compound	symmetry	system	theory	remark	result	observed
trigonal InGa₅P₅As	P3m1	-	r²SCAN	-	min. optical phonon freq. at Γ (imag. as negative) 44.22 cm^-1; κ_l,avg (300 K) 32.81 W/(m K); κ_ph(300 K) perpendicular to the c axis 38.33 W/(m K); lattice thermal conductivity (κ_xx + κ_yy + κ_zz)/3 at 300 K with one isotope per element 33.98 W/(m K)	-
cubic IrPtSi	F4̄3m	-	vdW-DF3-opt2	-	min. optical phonon freq. at Γ (imag. as negative) 183.4 cm^-1	-
rhombohedral Lu₃S₂	R3̄m	-	r2SCAN+SOC	-	volume 21.9 Å3/atom	-
trigonal Ca₃N₂	P3̄m1	-	GGA-PBEsol	without LO-TO splitting	ω_max(Γ) 410 cm^-1	-
cubic HfRuCoSi	F4̄3m	-	MACE-MPA-0 (machine-learned potential)	-	longitudinal wave speed c_L in a polycrystal 5.268 km/s; polycrystalline transverse sound velocity 2.416 km/s; Debye temperature from elastic constants 336.9 K	-
tetragonal HfTaAu	P4/nmm	-	vdW-DF3-opt1	-	mean density of states in a window of roughly ±0.2 eV centred on E_F 0.789 states/eV per atom	-
hexagonal MgS	P6₃mc	-	GGA-PBEsol	-	calculated direct band gap 3.324 eV	-
CaZn2As2	P-3m1	-	GGA-PBEsol	-	mass density 5.228 g/cc; average nearest-neighbour interatomic distance 2.598 Å; unit cell dimension a 4.125 Å; lattice parameter c 6.912 Å; average distance from the Zn site to its 7 nearest neighbors 2.724 Å	density = 5.06 g/cm³ (CaAl2Si2 type, X-ray density, X-ray diffraction), a = 4.162, c = 7.01 Å (CaAl2Si2 type, X-ray diffraction)
monoclinic Ba₃LaO₄	C2/m	-1.5% biaxial strain in the (001) plane	LDA	-	mean density of states in a window of roughly ±0.2 eV centred on E_F 0.225 states/eV per atom	-
tetragonal SnCd₄Se₅	I4̄	+1% biaxial strain in the (001) plane	GGA-PBEsol	-	total (electronic + ionic) dielectric constant 12.7	-
tetragonal Cs₃Ag₂Cl₂Br₃	I4/mmm	+2% uniaxial strain along [110], other dimensions held	GGA-PBEsol	-	calculated direct band gap 2.381 eV	-
hexagonal SrMgSi₄	P6/mmm	-	HSE	-	volume 19.5 Å3/atom	-
tetragonal ordered Cd₀.₂₅Zn₀.₇₅Te	P4̄m2	-	Stillinger-Weber (force field)	without LO-TO splitting	ω_max(Γ) 273 cm^-1	-
InGaPSb	R3m	on the lattice of InGaAsSb	GGA-PBEsol	-	average nearest-neighbour interatomic distance 2.567 Å; average distance from the P site to its 4 nearest neighbors 2.569 Å	-
hexagonal Hf₂Al	P6₃/mmc	-	r²SCAN	-	mean density of states in a window of roughly ±0.2 eV centred on E_F 0.806 states/eV per atom	-
orthorhombic InAl₃AsBi₃	Amm2	-	HISS	-	calculated band gap 0.46 eV	-